Calculated properties

Task: estimate the DFT-LDA result for GdCo2Ge2 (I4/mmm) (remark: not the ground state).
Answer: net spin moment 1.41 μB per atom

Task: estimate the DFT (PBEsol) result for Lu2AsBi (R-3m) (-1.2% biaxial strain in the (0001) plane).
Answer: softest optical mode frequency at q = 0 (negative if unstable) 88.57 cm-1